* β-Si3N4(0001) with 6.0 NH2 and 6.0 NH per nm², band of the rock of NH2 bonded to Si (mixed with the rock of CH2 bonded to C and N; rock of CH3 bonded to C; the 3rd highest in wavenumber of 3 such; one mode per cell) at the reacting site after the step N-H* + Hf(NEtMe)4 → N-Hf(NEtMe)3* + HNEtMe, 1.5 nm² cell: rev-vdW-DF2 (remark: not checked against measurements; the product may have lower forms) IIR per cell (E ⊥ surface) 0.1 km/mol
* amorphous HfO₂ surface bearing 6.7 OH groups per nm², reaction Hf(OtBu)4 → Hf(OtBu)3* + OtBu* (Hf(OtBu)4 = tetrakis(tert-butoxo)hafnium), 2.39 nm² cell: HSE06-D3(BJ)//r2SCAN+rVV10 (remark: r2SCAN+rVV10 missed its lab check on barriers; a higher saddle may lie on the way; an approximate top, which may be no true saddle; one patch of a glass that a learned potential made) ΔE‡ (from the adsorbed state) 0.95 eV, ΔETS (vs. separated reactants) -1.57 eV
* reaction Ti(N(CH3)2)(Cp)* → Ti(N(CH3)2)* + (Cp)* on N/Ti-terminated TiN(100): optB88-vdW//rev-vdW-DF2 (remark: this method puts whole depositions too far uphill) surface reaction energy ΔE, each adsorbate in its own cell 2.03 eV
* dissociation of RhCl₂Br into RhCl₂ and Br in the gas phase: B2GP-PLYP-D3(BJ)//ωB97X-D3(BJ) (remark: not checked against measurements; a ground state's spin is unsure) dissociation energy at 0 K 1.88 eV
* the aqueous conversion of [Fe(C2H3N3)(H2O)5]³⁺ (octahedral, sextet, ligand bound by 1 ring N, protonated at ring N) to [Fe(C2H3N3)(H2O)6]³⁺ (pentagonal bipyramidal, sextet, ligand bound by 1 ring N, protonated at ring N), balanced by liquid water; ligand, in any protonation state: 1,2,4-triazole: PBE0-D3(BJ)/SMD//B3LYP-D4 with no outer waters (remark: not checked against measurements) change in standard Gibbs free energy at 25 °C 38.7 kJ/mol
* atomic F adsorbed on fluorinated α-Al2O3(0001), with 5.1 terminal F and 5.1 bridging F per nm², coverage 0.73 per nm²: ωB97M-V//r2SCAN+rVV10 (remark: not checked against measurements; a bond of the surface opens) E_slab+ads − E_slab − E_ads,free -0.87 eV, binding energy relative to ½ F₂ (negative = more stable than ½ F₂) -0.05 eV
* gaseous SiMe3(OCH2CF3)⁺, doublet, cation of: trimethyl(2,2,2-trifluoroethoxy)silane: ωB97X-D3(BJ) highest methyl ligand spin population (Hirshfeld) 0.65, Hirshfeld spin population on the 2,2,2-trifluoroethoxo ligand 0.08
* MoSi2 (space group I4/mmm), In on Si's site: RPBE (remark: not checked against measurements) defect formation energy relative to the lowest-energy In site at the Mo-rich limit where a native defect becomes spontaneous 0.00 eV, defect formation energy relative to the lowest-energy In site at the Si-rich limit where a native defect becomes spontaneous 1.70 eV, formation energy relative to the most stable In site, at the midpoint of the chemical potential range 0.00 eV
* non-crystalline Ga-Zn oxide of metal composition Ga:Zn = 1:2, metal atom (of those within 4 Å) whose 1s level changes most at interstitial H (charge +1): LAK on r2SCAN geometries (remark: such values missed their lab check; a learned potential made the glass; most sites include a lasting rearrangement of the glass) site-averaged magnitude of the ⁷¹Ga NMR quadrupolar coupling C_Q (5 such Ga sites) 14.1 MHz, minimum absolute ⁷¹Ga quadrupolar coupling constant C_Q among 5 sites where that atom is Ga 9.2 MHz, greatest absolute value of e²qQ/h (C_Q) for ⁷¹Ga among 5 such sites occupied by gallium 21.8 MHz, 1σ scatter in the magnitude of C_Q(⁷¹Ga) over 5 sites occupied by Ga 5.6 MHz
* Mo(110) slab with a p(2×1) array of O adatoms in threefold-coordinated hollows (½ monolayer), O atom (bonded to H and C, and to 2 Mo of the surface) of intact adsorbed EtOH, coverage 0.89 per nm²: r2SCAN+rVV10 internuclear distance of the oxygen-hydrogen bond 0.97 Å, internuclear distance of the oxygen-carbon bond 1.47 Å, length of the shortest bond from oxygen to surface molybdenum 2.37 Å, length of the longest bond from oxygen to surface molybdenum 2.38 Å, height h above the top non-H atom of the adsorbate-free slab 0.9 Å
* the gas-phase dissociative ionization e⁻ + Te(SiH3) → Te + SiH3⁺ + 2 e⁻: r2SCAN-D4//ωB97X-D3(BJ) (remark: not checked against measurements) thermodynamic threshold (T = 0 K) 10.95 eV
* gaseous SiH2ClI⁻, doublet, anion of: chloroiodosilane: ωB97X-D3(BJ) angle subtended at Si by H and I 94 deg
* monoclinic zirconia (space group #14), silicon incorporated on the zirconium sublattice, in its lowest form at each charge: HSE06 (remark: the supercell may bias an open shell's anisotropy; not checked against measurements) gradient of formation energy against tensile biaxial strain, (001) plane, charge +1, p-type limit (EF at VBM) 186 meV/%, dE^f/dε under [100] uniaxial tension, charge state +1, EF = EV -35 meV/%
* gaseous AlBr3(py)⁺, doublet, cation of: tribromo(pyridine)aluminium: ωB97X-D3(BJ) highest bromine atomic spin population (Hirshfeld) 0.49, Hirshfeld spin population on the pyridine ligand 0.00
* first transition state in the aqueous cleavage of the Si-O bond of Si(OH)-O at a corner of the prism Si6O9, on the edge between its two triangles, whose other corners bear H (a cluster model of SiO2) by OH⁻, 3 further explicit waters, etchant at 1 mol/L, associative path; at this point: Si-O forms and H transfer: ωB97M-V/SMD//B3LYP-D4 WBI of the Si–O bond to the leaving group 0.68, intrinsic atomic orbital partial charge on the central silicon atom 1.91 e, leaving O atom charge (IAO) -1.00 e, Wiberg index of the developing Si···O bond 0.16
* bixbyite indium oxide (space group #206), boron incorporated on the indium sublattice, C2-symmetric In site, neutral, B relaxed off the site, like an interstitial beside a vacancy: PBEsol on-site force constant of B along the softest direction 15.2 eV/Å², middle eigenvalue of the on-site force-constant matrix of B 35.0 eV/Å², on-site force constant of B along the stiffest direction 38.7 eV/Å²